DFT results

## a-SiO2 with a surface OH coverage of 4.1 per nm², reaction O-H* + Hf(NMe2)4 → O-Hf(NMe2)3* + HNMe2 (Hf(NMe2)4 = tetrakis(dimethylamido)hafnium) at a full inhibitor layer of butyltrihydroxysilane (bound by Si(nBu)(OH)3 + H* → SiC4H11O2* + H2O; 2.8 per nm²), 1.45 nm² supercell, gas pressure 10 Pa
transition-state theory on HSE06-D3(BJ)//r2SCAN+rVV10 results
remark: not checked against measurements; an unconfirmed saddle; one patch of a glass that a learned potential made; the separated products may be too high; the slab has a lower form; with estimated vibrations
log10 of the net turnover frequency in s⁻¹ at 150 °C, neglecting competing reactions: -2.7
log10 of the net turnover frequency in s⁻¹ at 250 °C, neglecting competing reactions: -3.2
log10 of the net turnover frequency in s⁻¹ at 350 °C, neglecting competing reactions: -3.5